DFT results

## cubic GaAuCa2 in #225, (110) surface plane, 10.2 Å thick film
PBEsol results
work function: 3.15 eV

## tetragonal SnTi2 in #139
PBEsol results
average DOS within approximately ±0.2 eV of the Fermi level: 1.066 states/eV per atom
⟨vF⟩: 1.877 10⁵ m/s

## orthorhombic KHS in #63, antimony at the sulfur position (Sb_S), on 1 of 8 sublattice sites
HSE06 results
theoretical largest spacing between adjacent energy levels near the Fermi level: 1.712 eV
theoretical ε(lowest unoccupied) − ε(highest occupied): 1.120 eV
net magnetic moment of the simulation cell (spin only): 1 μ_B
maximum atom-resolved spin moment: 0.521 μ_B

## Ta5W in Cmmm, (010) surface, 6.9 Å film
HSE06 results
average DOS within approximately ±0.2 eV of the Fermi level: 0.982 states/eV per atom

## tetragonal Pt5Fe in #123, (101) surface plane, 8.0 Å thick film
PBEsol results
average DOS within approximately ±0.2 eV of the Fermi level: 1.296 states/eV per atom
spin polarization near the Fermi level: 3.26 %
maximum atom-resolved spin moment: 3.108 μ_B

## ZnPt5Mn2, film, in (100) orientation,, approx. thickness: 8 Å, orientation: {110} (parent cubic basis)
PBEsol results
theoretical VBM–CBM gap: 0.00 eV

## monoclinic FeSeS in #14, (010) surface plane, 8.3 Å thick film
r2SCAN+rVV10 results
electron affinity: 4.95 eV

## monoclinic ZnCdMgO3 in #12
DD-RSH-CAM results
theoretical largest spacing between adjacent energy levels near the Fermi level: 3.517 eV
theoretical ε(lowest unoccupied) − ε(highest occupied): 3.517 eV

## trigonal Mg2Ge in #157, lead at the magnesium position (Pb_Mg) (4-fold site), on 1 of 18 sublattice sites
r2SCAN results
length of lattice vector a: 7.147 Å
unit-cell parameter c: 4.179 Å
⟨d⟩ from the doped site to its 4 NNs: 2.893 Å
relative variation of the volume per atom: 2.958 %

## tetragonal Cr2LaP2 in #139, (101) surface plane, 7.1 Å thick film
rev-vdW-DF2 results
work function: 4.46 eV

## rhombohedral GaPd2Ba in #166, (11-20) surface plane, 6.6 Å thick film
optPBE-vdW results
work function: 3.42 eV

## rhombohedral NiCoTaSi3 in #160, (11-20) surface plane, 7.7 Å thick film
LDA results
work function: 4.55 eV